Simulation summary

| Compound | Symmetry | System | Method | Remark | Result |
|---|---|---|---|---|---|
| YbNi2Si2 | Fmmm | - | DFT (r2SCAN) | - | volume 14.8 Å³/atom |
| Ag1 Ca1 Cu1 Si2(100) surface | #119 | 6.2 Å thick | DFT (PBEsol) | - | DOS near E_F (about ±0.2 eV) 0.343 states/eV per atom |
| Nb1 Ta1 Ti3 | - | film with its surfaces parallel to the (110) planes, film thickness ~10 Å, plane indexed on the ordered lattice, Sc replacing the outermost Nb atoms | DFT (r2SCAN) | - | work function 3.31 eV |
| Co1 Ge2 Hf3(100) surface | #62 | 15.8 Å thick | optB88-vdW | doubtful: it includes the strain energy of another functional's geometry | γ_surf 1.88 J m⁻² |
| Si1 Sn1(001) surface | #199 | 7.1 Å thick hydrogen-passivated film | hybrid DFT (HSE06) | - | calculated band gap E_g 0.66 eV |
| Co1 Rh1 Sc1 Si2 | #119 | - | WC | - | DOS near E_F (about ±0.4 eV) 0.512 states/eV per atom |
| Br3 Li1 Sn1 | #2 | S-for-Br substitution (S_{Br}) (next to 1 Li), 1/18 substitution | r2SCANh | - | calculated widest DOS gap near the Fermi level E_F 1.607 eV; calculated HOMO-LUMO energy gap ΔE_HL 1.083 eV; total spin moment m_s of the cell 1 μB; max. atomic spin moment m_s 0.237 μB |
| Ge1 Pt1 Zr2 | #11 | - | MACE-MPA-0 (machine-learned potential) | - | compression modulus 129 GPa |